Simulation summary

AgAlZr2O6 (Pmm2) | vdW-DF-cx (remark: doubtful: it includes the strain energy of another functional's geometry) | formation energy from the elements: -2.71 eV/atom
Sc2Ge3S3Te3 (R3m) | MS1 (remark: doubtful: it includes the strain energy of another functional's geometry) | formation energy from the elements: -0.67 eV/atom
IrPt (Pm-3m) | PET-OMAD-S (machine-learned potential) | formation energy from the elements: 0.41 eV/atom
HfTa2AlC4 (P1), P1 atomic arrangement with 50% mixed pairs | rMS-RPBEl (remark: doubtful: it includes the strain energy of another functional's geometry) | formation energy from the elements: -0.48 eV/atom
K3AsS4 (I-43m) | DFT (PBEsol) | formation energy from the elements: -0.87 eV/atom
Cu2P2O7 (P21/c) | r2SCAN meta-GGA | formation energy from the elements: -1.85 eV/atom
CrAl4 (I4/m), spins ferromagnetic | vdW-DF-cx (remark: doubtful: it includes the strain energy of another functional's geometry) | formation energy from the elements: -0.04 eV/atom; vs measured: CrAl4 (ε): formation enthalpy = -0.178 eV/atom
Ga2AlAsP2 (C222_1) | DFT-LDA (remark: doubtful: it includes the strain energy of another functional's geometry) | formation energy from the elements: -0.42 eV/atom
Al5Sb3As2 (C2) | MACE-MPA-0+D3(BJ) (machine-learned potential) | formation energy from the elements: -0.20 eV/atom
In2B3P2Sb3 (R3m) | PET-MAD-S 1.6 (machine-learned potential) | formation energy from the elements: 0.24 eV/atom
Mg2GeSe4 (Fd-3m) | SevenNet-0 (machine-learned potential) | formation energy from the elements: -0.74 eV/atom
Al2BiSbO8 (Immm) | DFT (PBEsol) | formation energy from the elements: -1.99 eV/atom
U2Rh2In (P4/mbm) | DFT-LDA (remark: doubtful: it includes the strain energy of another functional's geometry) | formation energy from the elements: -0.25 eV/atom
Ni2AgIn4 (R-3m) | SevenNet-0 (machine-learned potential) | formation energy from the elements: -0.09 eV/atom
HfZr2Pt4Bi4 (Ama2) | DFT (PBEsol) | formation energy from the elements: -0.65 eV/atom
Ni6InGaN (P42/mmc) | r2SCAN meta-GGA | formation energy from the elements: -0.19 eV/atom